Calculated properties

[HSE06 ΔSCF on r²SCAN+rVV10 geometries] surface-fluorinated (-111)-oriented monoclinic HfO2 (fluorine areal density 18.3 nm⁻²), C atom (bonded to 2 O and C) of intact adsorbed CF3COOH, adsorption density 0.76 nm⁻² (remark: its lab check passed, but had no case like this; the surface is metastable, as it has a lower form; a bond of the surface opens; less sure, as electrons probably drifted into a level that the hole pulls down): C 1s core ionization energy (relative to the vacuum level of the surface with no adsorbate, calibrated using one experimental peak) = 297.08 eV